r2SCAN with semicore states gives an In atom (bonded to 6 O at 2.15 to 2.25 Å) in amorphous In-Ga-Zn oxide (In:Ga:Zn = 5:1:6) (defect-free, quenched sample 7) (remark: such values missed their lab check, which had only other elements; a learned potential made the glass) a quadrupole coupling C_Q of ¹¹⁵In of -165 MHz. r2SCAN+rVV10 gives the band of the torsion of OH bonded to Hf (mixed with the bend of OH bonded to Hf; motion of the slab's own bonds; one mode per cell) at the reacting site after the step O-H* + O-Hf(OH)3* → (O)2Hf(OH)2* + H2O (earlier: HfCl4 binds at O-H and loses Cl as HCl, then H2O replaces the grafted group's Cl with OH, releasing HCl (three times)) on hydroxyl-terminated monoclinic HfO2(-111) with 2.3 terminal and 2.3 bridged OH per nm² (cell area 1.3 nm²) (remark: such values missed their lab check in r2SCAN+rVV10; the product may have lower forms; less sure, as it couples to atoms that were held) a harmonic wavenumber of 305 cm-1. r2SCAN+rVV10//rev-vdW-DF2 predicts that CH3CH2CH3 adsorbed on Rh(100) (remark: the same calculation in rev-vdW-DF2 missed its lab check on binding energies) has a harmonic free energy of adsorption at 10 Pa (200 °C) of 0.46 eV, a harmonic free energy of adsorption at 10 Pa (300 °C) of 0.68 eV and a harmonic free energy of adsorption at 10 Pa (400 °C) of 0.89 eV. r2SCAN gives the Σ9 (552)/(-1-12)[1-10] asymmetric tilt grain boundary in bcc Ta (remark: may depend on the cell's size) a shortest Ta-Ta distance of 2.55 Å. r2SCAN+rVV10 predicts that Si(OEt)4 adsorbed on GaN(0001), with OH on three in four of the top Ga atoms and H2O on the rest (undissociated, 0.95 molecules/nm²) (remark: the slab has an unscreened polarization field; the surface is metastable, as it has a lower form) has a net Bader charge on the adsorbate of 0.05 e and a vacuum level shift on adsorption of -0.42 eV. r2SCAN+rVV10 gives the band of the symmetric Si-C stretch of CH3 bonded to Si (mixed with the symmetric Si-O stretch of O bonded to two Si; 4 modes per cell) on trimethylsilylated α-cristobalite SiO2(101) (2.4 OSiMe3/nm², 2.4 OH/nm²) (cell area 1.6 nm²) (remark: such values missed their lab check in r2SCAN+rVV10; one of several forms of this termination; less sure, as it couples to atoms that were held) a harmonic wavenumber of the band's lowest mode of 597 cm-1 and a harmonic wavenumber of the band's highest mode of 609 cm-1. PBEsol predicts that an isolated Pt adatom on Ru(0001) under 1.5% biaxial tensile strain (remark: not checked against measurements) has a hopping diffusion barrier in the easiest direction of 0.350 eV. r2SCAN+rVV10//rev-vdW-DF2 predicts that SiClI2* → SiClI* + I* on the Si-terminated Mo5Si3(110) surface (remark: the same calculation in rev-vdW-DF2 missed its lab check; further bonds break past the saddle) has an activation barrier from the adsorbed reactant of 0.19 eV. rev-vdW-DF2//r2SCAN+rVV10 predicts that the removal of one surface atom as Ti(g) on TiN(100) slab, initially bare, with S surface coverage of 5.6 atoms per square nanometre (0.71 nm² surface cell) (remark: not checked against measurements; a rebuilt layer, which a real surface needn't reach; an upper bound) has a removal energy (at the easiest site found, with any ligands taken from the surface) of 9.38 eV. HSE06-D3(BJ)//r2SCAN+rVV10 gives the etch step (*N)2(*NH)Ti(NH2) + HF(g) → (*N)2(*NH)TiF + NH3(g) (HF replacing NH2; Ti in place of the reacting Si atom) on β-Si3N4(0001) with 6.0 NH2 and 6.0 NH per nm² (1.50 nm² cell) (remark: r2SCAN+rVV10 missed its lab check on barriers; a higher saddle may lie on the way; the saddle covers only a later part of the step; the saddle covers only part of the step) a reverse barrier (from the adsorbed products) of 0.29 eV. LAK on r2SCAN geometries predicts that an O atom (bonded to 1 Ga and 3 Zn; 2.54 Å from the defect) at an O vacancy (charge +2; the missing O was bonded to 1 Ga and 2 Zn; nearest metals Zn at 2.3 Å, Zn at 2.6 Å, Ga at 2.9 Å, Zn at 3.1 Å and Zn at 3.1 Å) in amorphous Ga-Zn oxide (Ga:Zn = 1:2) (remark: such values missed their lab check; a learned potential made the glass) has a quadrupole coupling C_Q of ¹⁷O of -3.03 MHz. DD-PBE0 on HSE06 geometries predicts that an osmium-on-aluminum substitution (OsAl) in aluminum nitride (charge 0, spin 1/2, about Cs symmetry, nucleus: Al with 4 N at 1.88 to 1.90 Å, 3.15 Å from the atom with the most spin, mean of 2 alike) (remark: the isotropic part lacks core polarization) has an isotropic ²⁷Al hyperfine coupling a of 18.6 MHz and an axial ²⁷Al hyperfine coupling b (A∥ = a + 2b) of 1.08 MHz. ωB97M-V/C-PCM//B3LYP-D4 gives the aqueous cleavage of the Si-O bond of Si(OH)2F-OSiH3 (a cluster model of SiO2) by HF (6 further explicit waters, etchant at 1 mol/L, associative path) (remark: this method missed its lab check; the change with temperature is unreliable) a log10 of the Eyring rate per bond in s⁻¹ (80 °C, 1 mol/L of etchant) of 4.4. RPBE ΔSCF on r2SCAN+rVV10 geometries predicts that a C atom (in C2H3O; bonded to 3 H and C) of reacted acetic acid (split into C2H3O (on O and Pt) and OH (on Pt)) on p(2×2)-O/Pt(111) (0.25 ML, fcc hollow) (surface coverage 0.94 nm⁻²) (remark: other products may be lower) has a core-level C 1s binding energy (from the Fermi level, calibrated to one measured line) of 284.46 eV. r2SCAN on r2SCAN+rVV10 geometries predicts that a surface Al atom (bonded to 4 O; 3.0 Å below the adsorbate-free surface's top heavy atom) beside reacted ZrCp(NMe2)3 (turned into C11H24N3Zr (with H from the slab, on O)) on amorphous Al2O3 with 7.2 OH groups/nm² (surface coverage 0.45 nm⁻²) (remark: one small patch, and a learned potential made the glass; the surface is metastable, as it has a lower form; other products may be lower) has a Bader charge of Al (ground state) of 2.48 e and a Bader charge of Al (with the core hole, counting its charge) of 2.94 e. ωB97M-V/SMD//B3LYP-D4 gives neutral Si–N bond hydrolysis in Si(NH2)3–N(CH3)SiH3 (SiCN cluster model) in water (3 additional explicit water molecules, pure water, associative mechanism) (remark: this method missed its lab check; ωB97M-V's Si-N barriers are far below those from measured etch rates) a continuum solvation part of the Gibbs energy barrier at 25 °C of -18.4 kJ/mol, a zero-point part of the Gibbs energy barrier at 25 °C of 9.7 kJ/mol, a thermal enthalpy part of the Gibbs energy barrier at 25 °C of -3.0 kJ/mol and an entropic (-TΔS) part of the Gibbs energy barrier at 25 °C of 49.5 kJ/mol.